Calculated properties

Crystal  Space group  Case  Functional  Remark  Result
La<sub>2</sub>Si<sub>3</sub>N<sub>4</sub>O<sub>3</sub>  P-42<sub>1</sub>m, #113  B at the Si position (next to 4 N), x_B = 8.33%  PBEsol  -  net spin magnetic moment per cell 0.999 μB; largest atomic spin magnetic moment 0.142 μB
GaP  P3m1  Ge substituting for P, 1 in 18  PBE  doubtful  net spin magnetic moment per cell 0.211 μB; largest atomic spin magnetic moment 0.030 μB
Sn<sub>2</sub>S<sub>3</sub>Se  Imm2, #44  As at the S position (site 2 of 3), site fraction 1/12  PBEsol  doubtful  net spin magnetic moment per cell 0.329 μB; largest atomic spin magnetic moment 0.068 μB
CdZn5O6  P3m1  P substituting for O (site 4 of 6), 16.7% P  PBE  doubtful  net spin magnetic moment per cell 0.158 μB; largest atomic spin magnetic moment 0.067 μB
ScInN<sub>2</sub>  P-1, #2  neutral vacancy on the Sc sublattice (site 1 of 2), 24-atom supercell  LDA  doubtful: the moment doesn't fit the electron count, so bands are partly filled on this k-mesh  net spin magnetic moment per cell 1.77 μB; largest atomic spin magnetic moment 0.272 μB
Li<sub>3</sub>Cl<sub>2</sub>Br  C2/m, #12  Te at the Br position, site fraction 1/5  AM05  -  net spin magnetic moment per cell 0.998 μB; largest atomic spin magnetic moment 0.390 μB
Sr<sub>3</sub>Sc<sub>2</sub>Cu<sub>2</sub>O<sub>5</sub>S<sub>2</sub>  I4/mmm, #139  As at the S position, site fraction 1/4  PBEsol  doubtful  net spin magnetic moment per cell 0.223 μB; largest atomic spin magnetic moment 0.026 μB
VS<sub>2</sub>O<sub>8</sub>  R3, #146  F at the O position (site 8 of 8), site fraction 1/24  r2SCAN  -  net spin magnetic moment per cell 4 μB; largest atomic spin magnetic moment 1.445 μB
GeSi<sub>2</sub>O<sub>6</sub>  C2, #5  Ga at the Si position, x_Ga = 25%  PBE  -  net spin magnetic moment per cell 1 μB; largest atomic spin magnetic moment 0.184 μB
Ga<sub>5</sub>AlP<sub>4</sub>As<sub>2</sub>  P3m1, #156  neutral vacancy on the Ga sublattice (site 2 of 5), 36-atom supercell  PBEsol  doubtful  net spin magnetic moment per cell 0.123 μB; largest atomic spin magnetic moment 0.027 μB
VNiSi  F-43m, #216  Nb at the vanadium position, site fraction 1/8  PBE  -  net spin magnetic moment per cell 7.278 μB; largest atomic spin magnetic moment 1.134 μB
AlGa<sub>2</sub>As<sub>3</sub>  Imm2, #44  Fe at the Ga position, site fraction 1/10  PBE  doubtful: the moment doesn't fit the electron count, so bands are partly filled on this k-mesh  net spin magnetic moment per cell 4.795 μB; largest atomic spin magnetic moment 3.244 μB
LaCr<sub>2</sub>BO<sub>6</sub>  R32, #155  neutral vacancy on the La sublattice, 40-atom supercell  PBE  -  net spin magnetic moment per cell 3.001 μB; largest atomic spin magnetic moment 2.808 μB
TiSi<sub>3</sub>C<sub>4</sub>  R3m, #160  neutral vacancy on the C sublattice (site 1 of 4), 32-atom supercell  PBE  doubtful: the moment doesn't fit the electron count, so bands are partly filled on this k-mesh  net spin magnetic moment per cell 0.625 μB; largest atomic spin magnetic moment 0.084 μB
WO<sub>3</sub>  P4/mmm, #123  neutral vacancy on the W sublattice, +2% biaxial strain in the (001) plane, 32-atom supercell  PBEsol  -  net spin magnetic moment per cell 5.92 μB; largest atomic spin magnetic moment 0.657 μB
Hf<sub>3</sub>ZrO<sub>8</sub>  I-42m, #121  Bi at the Hf position (site 1 of 2), site fraction 1/6  PW91  -  net spin magnetic moment per cell 0.959 μB; largest atomic spin magnetic moment 0.157 μB
HfTiO<sub>4</sub>  Pc, #7  neutral vacancy on the Ti sublattice, 24-atom supercell  PBEsol  -  net spin magnetic moment per cell 4 μB; largest atomic spin magnetic moment 0.680 μB
GaAlO<sub>3</sub>  R-3, #148  N at the O position, x_N = 16.7%  PBE  -  net spin magnetic moment per cell 1 μB; largest atomic spin magnetic moment 0.565 μB
HfZr<sub>3</sub>O<sub>8</sub>  P-4m2, #115  Ta at the Zr position (site 2 of 2), x_Ta = 16.7%  LDA  -  net spin magnetic moment per cell 0.919 μB; largest atomic spin magnetic moment 0.513 μB
Sc<sub>2</sub>YInAl<sub>2</sub>N<sub>6</sub>  P1, #1  C at the N position (site 2 of 6), x_C = 5.56%  LDA  -  net spin magnetic moment per cell 1 μB; largest atomic spin magnetic moment 0.564 μB
GeSi5  P-3m1  Al substituting for Ge, 1 in 8  PBE  doubtful  net spin magnetic moment per cell 0.333 μB; largest atomic spin magnetic moment 0.022 μB
GeSi2N4  I-42d  In substituting for Si, 25% In  PBE  -  net spin magnetic moment per cell 1 μB; largest atomic spin magnetic moment 0.167 μB
CdZnSSe  R3m, #160  neutral vacancy on the Cd sublattice, 28-atom supercell  AM05  -  net spin magnetic moment per cell 0.004 μB; largest atomic spin magnetic moment 0.001 μB
Li5NCl2  R-3m  O substituting for N, 1 in 4  PBE  doubtful  net spin magnetic moment per cell 0.400 μB; largest atomic spin magnetic moment 0.005 μB
hexagonal diamond (C)  -  neutral F at an interstitial site, 72-atom supercell  PBEsol  doubtful: the moment doesn't fit the electron count, so bands are partly filled on this k-mesh  net spin magnetic moment per cell 0.703 μB; largest atomic spin magnetic moment 0.066 μB
PbSiC2  P3m1  neutral Si vacancy (site 1 of 2), 32-atom cell  PBEsol  doubtful: the moment doesn't fit the electron count, so bands are partly filled on this k-mesh  net spin magnetic moment per cell 0.811 μB; largest atomic spin magnetic moment 0.070 μB
MgZnO<sub>2</sub>  P3m1, #156  N at the O position (next to 3 Mg and 1 Zn), site fraction 1/18  PBE  -  net spin magnetic moment per cell 0.999 μB; largest atomic spin magnetic moment 0.406 μB
In<sub>2</sub>Si<sub>25</sub>C<sub>27</sub>  Imm2, #44  intermediate pair configuration  HSE06  doubtful  net spin magnetic moment per cell 2 μB
Al<sub>5</sub>P<sub>2</sub>As<sub>3</sub>  Imm2, #44  neutral Al-on-As antisite defect (site 2 of 2), 30-atom supercell  r2SCAN  doubtful: the moment doesn't fit the electron count, so bands are partly filled on this k-mesh  net spin magnetic moment per cell 1.667 μB; largest atomic spin magnetic moment 0.168 μB
cubic SrHfO<sub>3</sub>  -  neutral O self-interstitial, 40-atom supercell  PBE  -  net spin magnetic moment per cell 2 μB; largest atomic spin magnetic moment 0.848 μB
WMo3Te8  P-6m2  neutral Te vacancy (site 4 of 4), 36-atom cell  rVV10  -  net spin magnetic moment per cell 2 μB; largest atomic spin magnetic moment 0.539 μB
Mg<sub>2</sub>GaAl<sub>3</sub>O<sub>8</sub>  P1, #1  Ge at the Al position (site 3 of 3), site fraction 1/6  PBEsol  doubtful: it relaxed to a cell whose proportions differ from the given one's by over 8%  net spin magnetic moment per cell 0.124 μB; largest atomic spin magnetic moment 0.040 μB